First-principles data

Within vdW-DF2, InAl6P7 (Imm2) is found to have a reciprocal of the direction-averaged inverse hole effective mass of 0.497 m₀. Within LDA, Ba₂Bi₂OSr₂ (I4/mmm, #139) is found to have a reciprocal of the direction-averaged inverse hole effective mass of 0.179 m₀.